First-principles data

Formula; Theory; TS Zr···C distance (bond cleavage) [Å]; dTS(C-H), forming bond [Å]; Imaginary frequency of the transition state (magnitude, rigid slab) [1/cm]; Bader charge on the adsorbate in the transition state (net) [e]; Zero-point energy correction to the forward activation energy [eV]
reaction Zr(CH3CH(CH2)CH3)Cl3* + H* → ZrCl3* + CH3CH(CH3)CH3* on Al-terminated D023-ZrAl3(110); rev-vdW-DF2; 2.42; 1.53; 859; -1.48; -0.01